Within r²SCAN, the chromium iridium boride Cr2IrB2 (Pnnm, #58) is found to have a formation energy of -0.3 eV/atom.
CsPO3 (Pnma) was studied in HSE06, where its formation energy equals -2.4 eV/atom. Measurements on CsPO3 (phase not stated) find a formation enthalpy of -296.7 kcal/mol, or -2.573 eV/atom (298 K).
Within r²SCAN, Ba2TiOF6 (Cc) is found to have a formation energy of -4.0 eV/atom.
Within r²SCAN, the titanium gallium carbide Ti3GaC2 (P63/mmc, #194) is found to have a formation energy of -0.9 eV/atom.
Within r2SCAN+rVV10, the Ba-Ni-Zn compound Ba2NiZn (R3m, #160) is found to have a formation energy of -0.1 eV/atom.
K4BaSb2 (R-3m) was studied in r2SCAN+rVV10, where its formation energy equals -0.7 eV/atom.
InGaO3 II was studied in HSE06, where its formation energy equals -1.8 eV/atom.
Within rev-vdW-DF2, the tantalum telluride Ta2Te (P4/nmm, #129) is found to have a formation energy of -0.2 eV/atom.
the nickel titanium oxide Ni2TiO4 (Fd-3m, #227) was studied in r2SCAN+U, where its formation energy equals -2.1 eV/atom.
CsBaPS4 (Pnma) was studied in r²SCAN, where its formation energy equals -1.4 eV/atom.
Within r²SCAN, the cobalt tin sulfide Co4SnS8 (F-43m, #216) is found to have a formation energy of -0.5 eV/atom.
CaTeO4 (Pbcn, #60) was studied in r²SCAN, where its formation energy equals -2.0 eV/atom.